compound, symmetry, case, theory, remark, result
LiSrZnF6, P312, "(11-20) surface, 7.7 Å film", PBEsol, -, average DOS within approximately ±0.2 eV of the Fermi level 0.873 states/eV per atom
CaAgAsO₄, "I-4, #82", "neutral fluorine in an interstitial position, 28-atom cell", GW (G₀W₀@r²SCAN), doubtful, calculated largest energy gap near the Fermi level 2.370 eV
ZrSnSe₄, "I-4, #82", "niobium substitutional on tin, 1 in 5", r2SCAN, -, substitution energy E_sub -0.52 eV
InBiO₂, "R-3m, #166", "cadmium substitutional on indium, 1 in 7", r²SCAN+rVV10+SOC, doubtful, substitution energy E_sub 1.27 eV
L12 MnPt3, Pm-3m, "Li substituting for Mn, 1 in 8", PBEsol+DMFT, -, largest persistent d-electron local moment in the paramagnet 3.983 μ_B; max. instantaneous d moment 4.085 μ_B
Ga₃VO₇, "R3m, #160", "cadmium substitutional on gallium, 1 in 9", WC, doubtful: it includes the strain energy of another functional's geometry, substitution energy E_sub 3.82 eV
TiNiAl2, P4/mmm, "(110) surface, 4.0 Å film", PBEsol, -, work function 4.36 eV
Mn2AuN, R-3m, "(11-20) surface, 8.6 Å film", HISS, -, magnetic moment per atom 1.95 Bohr magnetons per atom
CaAu4P2, P42/mnm, -, PET-MAD-S 1.6 (machine-learned potential), -, V/N 18.9 Å³/atom
CrAuSe4, P2/m, "Nb substituting for Cr, 1 in 4", r2SCAN, doubtful, cell spin magnetic moment 1.004 μ_B
CaLa3Pt8, Cm, -, r²SCAN+SOC, -, average DOS within approximately ±0.4 eV of the Fermi level 0.519 states/eV per atom
K₆Na₆BiSb₃, "Cm, #8", -, PBEsol, -, crystal density 2.783 g/cm³; average nearest-neighbor distance 3.326 angstrom; lattice parameter along the a axis 23.27 angstrom; unit-cell parameter b 5.549 angstrom; unit-cell edge length c 9.603 angstrom; interaxial angle β in the conventional cell 114.4 deg